Relaxed structures from a DFT study of NH2NH adsorbed on Mo(110) precovered with 1.8 CH2CHCHCH2 per nm²

They can include metastable forms and reference structures, such as a clean host or a free molecule. Learned potentials proposed many of the starting structures, and made any amorphous part.

A slab (C8H15Mo64N2), relaxed in rev-vdW-DF2 with the first 32 atoms held:
89
Lattice="10.9074 0 0 -3.6358 10.2836 0 0 0 22.5" pbc="T T F"
Mo 0 0 6
Mo 2.727 0 6
Mo 5.454 0 6
Mo 8.181 0 6
Mo -0.909 2.571 6
Mo 1.818 2.571 6
Mo 4.545 2.571 6
Mo 7.272 2.571 6
Mo -1.818 5.142 6
Mo 0.909 5.142 6
Mo 3.636 5.142 6
Mo 6.363 5.142 6
Mo -2.727 7.713 6
Mo 0 7.713 6
Mo 2.727 7.713 6
Mo 5.454 7.713 6
Mo 0.909 1.285 8.226
Mo 3.636 1.285 8.226
Mo 6.363 1.285 8.226
Mo 9.089 1.285 8.226
Mo 0 3.856 8.226
Mo 2.727 3.856 8.226
Mo 5.454 3.856 8.226
Mo 8.181 3.856 8.226
Mo -0.909 6.427 8.226
Mo 1.818 6.427 8.226
Mo 4.545 6.427 8.226
Mo 7.272 6.427 8.226
Mo -1.818 8.998 8.226
Mo 0.909 8.998 8.226
Mo 3.636 8.998 8.226
Mo 6.363 8.998 8.226
Mo 5.449 -0.001 10.431
Mo 8.197 0.031 10.441
Mo 0.909 5.109 10.426
Mo -1.813 5.161 10.424
Mo 2.723 7.726 10.444
Mo 10.891 0.008 10.482
Mo -0.902 2.597 10.466
Mo 1.832 2.55 10.458
Mo 4.545 2.571 10.489
Mo 7.275 2.567 10.482
Mo 3.668 5.128 10.482
Mo 6.387 5.15 10.482
Mo -2.723 7.725 10.474
Mo -0.003 7.695 10.455
Mo 5.453 7.718 10.464
Mo -0.902 10.259 10.47
Mo 1.873 6.35 12.547
Mo 6.369 1.229 12.587
Mo 0.895 1.29 12.589
Mo 0.07 3.82 12.583
Mo -0.861 6.43 12.581
Mo 7.231 6.442 12.645
Mo 3.631 8.924 12.594
Mo -1.848 9.016 12.64
Mo 6.393 8.991 12.61
Mo 3.674 1.252 12.659
Mo 9.044 1.287 12.75
Mo 2.713 3.895 12.652
Mo 8.178 3.871 12.674
Mo 4.613 6.469 12.688
Mo 0.875 8.984 12.709
Mo 5.429 3.822 12.765
N 3.913 3.485 14.372
C 2.011 7.725 14.411
C -0.439 8.103 14.429
H 1.708 6.602 14.507
C 7.758 1.296 14.607
C 7.915 5.152 14.583
H -0.561 6.983 14.62
C 3.479 7.905 14.59
H 6.629 1.225 14.705
C 7.353 3.795 14.663
N 3.712 2.096 14.775
C 8.27 2.657 14.767
H 7.157 5.947 14.816
C 0.911 8.562 14.844
H 3.973 6.93 14.859
H 6.299 3.663 14.984
H -1.268 8.634 14.95
H 8.852 5.331 15.127
H 8.191 0.513 15.242
H 3.824 4.107 15.186
H 2.816 2.001 15.276
H 3.821 8.645 15.335
H 4.483 1.757 15.37
H 9.182 2.798 15.357
H 1.038 9.349 15.594

A slab (C8H15Mo64N2), relaxed in rev-vdW-DF2 with the first 32 atoms held:
89
Lattice="10.9074 0 0 -3.6358 10.2836 0 0 0 22.5" pbc="T T F"
Mo 0 0 6
Mo 2.727 0 6
Mo 5.454 0 6
Mo 8.181 0 6
Mo -0.909 2.571 6
Mo 1.818 2.571 6
Mo 4.545 2.571 6
Mo 7.272 2.571 6
Mo -1.818 5.142 6
Mo 0.909 5.142 6
Mo 3.636 5.142 6
Mo 6.363 5.142 6
Mo -2.727 7.713 6
Mo 0 7.713 6
Mo 2.727 7.713 6
Mo 5.454 7.713 6
Mo 0.909 1.285 8.226
Mo 3.636 1.285 8.226
Mo 6.363 1.285 8.226
Mo 9.089 1.285 8.226
Mo 0 3.856 8.226
Mo 2.727 3.856 8.226
Mo 5.454 3.856 8.226
Mo 8.181 3.856 8.226
Mo -0.909 6.427 8.226
Mo 1.818 6.427 8.226
Mo 4.545 6.427 8.226
Mo 7.272 6.427 8.226
Mo -1.818 8.998 8.226
Mo 0.909 8.998 8.226
Mo 3.636 8.998 8.226
Mo 6.363 8.998 8.226
Mo 6.365 5.149 10.441
Mo 9.076 5.134 10.433
Mo -0.005 7.731 10.429
Mo 2.71 7.685 10.43
Mo -0.917 10.273 10.447
Mo 0.006 0.005 10.461
Mo 8.169 0.029 10.461
Mo -0.885 2.593 10.461
Mo 1.834 2.56 10.483
Mo 4.567 2.557 10.518
Mo 7.259 2.583 10.47
Mo 0.897 5.14 10.479
Mo 3.654 5.122 10.469
Mo -2.723 7.716 10.484
Mo 5.434 7.719 10.468
Mo 1.809 10.275 10.465
Mo 0.91 1.308 12.616
Mo 9.139 1.311 12.582
Mo 0.068 3.849 12.647
Mo 8.159 3.932 12.558
Mo 1.806 6.395 12.582
Mo 4.585 6.451 12.617
Mo 7.213 6.487 12.619
Mo -1.91 9.025 12.644
Mo 0.836 9.002 12.574
Mo 3.688 1.232 12.672
Mo 5.457 3.826 12.692
Mo 2.701 3.937 12.671
Mo -0.934 6.439 12.705
Mo 3.646 8.993 12.672
Mo 6.367 9.006 12.655
Mo 6.468 1.252 12.755
N 4.003 3.534 14.339
C -1.328 4.84 14.444
C 0.453 7.366 14.445
C 7.823 1.303 14.591
C 4.015 7.743 14.572
C 4.607 9.09 14.591
H 8.955 1.376 14.68
H 8.735 4.123 14.658
C -1.832 6.211 14.702
C -1.008 7.386 14.69
H 0.859 8.397 14.669
N 3.811 2.148 14.76
H 4.781 6.944 14.766
C 3.687 10.224 14.758
H 5.686 9.219 14.871
H -0.448 4.495 15.034
H 8.022 6.327 15.021
H 1.047 6.639 15.037
H -1.475 8.342 15.005
H 7.408 2.083 15.242
H 3.957 4.16 15.154
H 3.122 7.582 15.189
H 4.601 1.818 15.332
H 2.935 2.059 15.296
H 2.824 10.06 15.417

A slab (C8H15Mo64N2), relaxed in rev-vdW-DF2 with the first 32 atoms held:
89
Lattice="10.9074 0 0 -3.6358 10.2836 0 0 0 22.5" pbc="T T F"
Mo 0 0 6
Mo 2.727 0 6
Mo 5.454 0 6
Mo 8.181 0 6
Mo -0.909 2.571 6
Mo 1.818 2.571 6
Mo 4.545 2.571 6
Mo 7.272 2.571 6
Mo -1.818 5.142 6
Mo 0.909 5.142 6
Mo 3.636 5.142 6
Mo 6.363 5.142 6
Mo -2.727 7.713 6
Mo 0 7.713 6
Mo 2.727 7.713 6
Mo 5.454 7.713 6
Mo 0.909 1.285 8.226
Mo 3.636 1.285 8.226
Mo 6.363 1.285 8.226
Mo 9.089 1.285 8.226
Mo 0 3.856 8.226
Mo 2.727 3.856 8.226
Mo 5.454 3.856 8.226
Mo 8.181 3.856 8.226
Mo -0.909 6.427 8.226
Mo 1.818 6.427 8.226
Mo 4.545 6.427 8.226
Mo 7.272 6.427 8.226
Mo -1.818 8.998 8.226
Mo 0.909 8.998 8.226
Mo 3.636 8.998 8.226
Mo 6.363 8.998 8.226
Mo -0.884 2.591 10.427
Mo 6.364 5.146 10.428
Mo 9.064 5.128 10.425
Mo -0.905 10.265 10.437
Mo 0.019 0.005 10.472
Mo 5.449 0.017 10.455
Mo 1.844 2.552 10.471
Mo 4.547 2.572 10.493
Mo 7.283 2.574 10.479
Mo 0.891 5.125 10.483
Mo 3.63 5.15 10.498
Mo 0.017 7.707 10.469
Mo 2.708 7.698 10.451
Mo 5.467 7.708 10.456
Mo 8.175 7.71 10.495
Mo 4.564 10.261 10.456
Mo 3.668 8.987 12.548
Mo 0.976 1.253 12.585
Mo 6.402 1.278 12.626
Mo 0.08 3.791 12.575
Mo 8.115 3.847 12.58
Mo 4.582 6.429 12.558
Mo 7.242 6.449 12.626
Mo 0.917 9.041 12.605
Mo 3.681 1.265 12.683
Mo 9.109 1.309 12.665
Mo 5.453 3.8 12.688
Mo 2.702 3.939 12.672
Mo -0.927 6.402 12.675
Mo -1.824 8.995 12.654
Mo 1.784 6.481 12.76
Mo 6.333 9.028 12.771
N 4.019 3.543 14.342
C 8.785 2.595 14.548
C 8.213 1.24 14.609
C -2.236 6.338 14.577
C -1.165 7.343 14.595
C 1.334 7.765 14.597
C 4.968 9.028 14.595
H 8 3.371 14.745
H 1.04 8.859 14.705
H 3.841 8.997 14.672
C 9.126 0.101 14.757
N 3.83 2.159 14.772
H 7.657 6.779 14.77
C 0.203 6.856 14.768
H -1.407 8.412 14.845
H 7.134 1.112 14.888
H 9.697 2.791 15.132
H 3.991 4.176 15.151
H 8.825 5.441 15.19
H 2.204 7.603 15.246
H 5.366 8.244 15.25
H 4.637 1.826 15.319
H 2.967 2.072 15.328
H 10.013 0.247 15.383
H 0.341 5.969 15.396

A slab (C8H15Mo64N2), relaxed in rev-vdW-DF2 with the first 32 atoms held:
89
Lattice="10.9074 0 0 -3.6358 10.2836 0 0 0 22.5" pbc="T T F"
Mo 0 0 6
Mo 2.727 0 6
Mo 5.454 0 6
Mo 8.181 0 6
Mo -0.909 2.571 6
Mo 1.818 2.571 6
Mo 4.545 2.571 6
Mo 7.272 2.571 6
Mo -1.818 5.142 6
Mo 0.909 5.142 6
Mo 3.636 5.142 6
Mo 6.363 5.142 6
Mo -2.727 7.713 6
Mo 0 7.713 6
Mo 2.727 7.713 6
Mo 5.454 7.713 6
Mo 0.909 1.285 8.226
Mo 3.636 1.285 8.226
Mo 6.363 1.285 8.226
Mo 9.089 1.285 8.226
Mo 0 3.856 8.226
Mo 2.727 3.856 8.226
Mo 5.454 3.856 8.226
Mo 8.181 3.856 8.226
Mo -0.909 6.427 8.226
Mo 1.818 6.427 8.226
Mo 4.545 6.427 8.226
Mo 7.272 6.427 8.226
Mo -1.818 8.998 8.226
Mo 0.909 8.998 8.226
Mo 3.636 8.998 8.226
Mo 6.363 8.998 8.226
Mo 5.452 0.006 10.442
Mo 8.184 0.006 10.418
Mo -1.805 5.149 10.434
Mo 0.913 5.134 10.41
Mo -0.908 2.592 10.468
Mo 1.821 2.561 10.474
Mo 4.545 2.582 10.485
Mo 7.267 2.585 10.461
Mo 3.664 5.135 10.483
Mo 6.389 5.139 10.492
Mo -2.718 7.715 10.47
Mo -0.009 7.705 10.457
Mo 2.728 7.734 10.453
Mo 5.458 7.712 10.481
Mo -3.632 10.275 10.463
Mo -0.913 10.27 10.476
Mo 1.863 6.343 12.535
Mo 9.096 1.164 12.55
Mo 6.349 1.251 12.57
Mo -0.013 3.834 12.624
Mo 2.763 3.913 12.637
Mo 7.272 6.449 12.62
Mo -0.921 6.451 12.609
Mo -1.842 9.047 12.646
Mo 3.627 8.965 12.634
Mo 6.416 8.966 12.62
Mo 0.915 1.31 12.679
Mo 3.662 1.286 12.664
Mo 8.189 3.77 12.73
Mo 4.62 6.484 12.689
Mo 0.887 8.978 12.712
Mo 5.472 3.834 12.754
N 3.96 3.521 14.371
C 2.007 7.712 14.407
C -0.446 8.11 14.434
C 8.529 2.48 14.459
H 1.708 6.587 14.498
H 8.77 1.367 14.592
C 0.119 2.823 14.615
C 7.085 2.809 14.574
H -0.616 6.993 14.637
C 3.474 7.9 14.597
H 6.537 1.828 14.7
C 9.649 3.371 14.719
H 0.167 1.714 14.812
N 3.801 2.13 14.783
C 0.909 8.548 14.847
H 3.978 6.928 14.857
H -1.26 8.665 14.952
H 3.92 4.145 15.189
H 4.6 1.805 15.346
H 2.941 2.015 15.336
H 0.843 3.342 15.258
H 3.807 8.642 15.343
H 6.767 3.475 15.392
H -1.409 4.233 15.376
H 1.045 9.336 15.595

A slab (C8H15Mo64N2), relaxed in rev-vdW-DF2 with the first 32 atoms held:
89
Lattice="10.9074 0 0 -3.6358 10.2836 0 0 0 22.5" pbc="T T F"
Mo 0 0 6
Mo 2.727 0 6
Mo 5.454 0 6
Mo 8.181 0 6
Mo -0.909 2.571 6
Mo 1.818 2.571 6
Mo 4.545 2.571 6
Mo 7.272 2.571 6
Mo -1.818 5.142 6
Mo 0.909 5.142 6
Mo 3.636 5.142 6
Mo 6.363 5.142 6
Mo -2.727 7.713 6
Mo 0 7.713 6
Mo 2.727 7.713 6
Mo 5.454 7.713 6
Mo 0.909 1.285 8.226
Mo 3.636 1.285 8.226
Mo 6.363 1.285 8.226
Mo 9.089 1.285 8.226
Mo 0 3.856 8.226
Mo 2.727 3.856 8.226
Mo 5.454 3.856 8.226
Mo 8.181 3.856 8.226
Mo -0.909 6.427 8.226
Mo 1.818 6.427 8.226
Mo 4.545 6.427 8.226
Mo 7.272 6.427 8.226
Mo -1.818 8.998 8.226
Mo 0.909 8.998 8.226
Mo 3.636 8.998 8.226
Mo 6.363 8.998 8.226
Mo -0.891 2.599 10.432
Mo 6.366 5.144 10.429
Mo -0.902 10.269 10.429
Mo 0.016 0.012 10.466
Mo 5.441 0.011 10.453
Mo 1.845 2.552 10.467
Mo 4.548 2.568 10.493
Mo 7.281 2.579 10.478
Mo 0.898 5.123 10.469
Mo 3.638 5.141 10.485
Mo 9.067 5.154 10.462
Mo -0.004 7.724 10.466
Mo 2.701 7.702 10.452
Mo 5.464 7.706 10.46
Mo 8.171 7.716 10.482
Mo 4.557 10.261 10.458
Mo 0.967 1.234 12.582
Mo 6.389 1.266 12.629
Mo 0.073 3.783 12.566
Mo 8.091 3.86 12.607
Mo 4.587 6.43 12.562
Mo 7.231 6.453 12.636
Mo -1.888 8.977 12.641
Mo 0.866 9.002 12.639
Mo 3.633 8.989 12.559
Mo 3.685 1.234 12.678
Mo 9.097 1.321 12.67
Mo 5.455 3.812 12.692
Mo 2.703 3.942 12.665
Mo -0.906 6.35 12.668
Mo 1.833 6.478 12.691
Mo 6.264 9.06 12.767
N 4.006 3.527 14.338
C -2.037 7.293 14.423
C 8.774 2.606 14.549
C 8.188 1.255 14.606
C 1.198 7.63 14.624
C 4.927 9.036 14.607
H -1.881 8.379 14.72
H 3.798 9.008 14.69
C 9.092 0.108 14.761
N 3.815 2.142 14.763
H 8.002 3.402 14.751
H 7.837 6.992 14.75
H 0.641 8.602 14.755
H 7.109 1.136 14.889
C -1.049 6.33 14.906
C 0.366 6.455 14.861
H 9.684 2.788 15.14
H 3.98 4.156 15.151
H 2.115 7.659 15.228
H 4.617 1.807 15.315
H 2.948 2.054 15.313
H -1.439 5.408 15.347
H 0.892 5.585 15.274
H 5.327 8.251 15.26
H 9.978 0.253 15.391
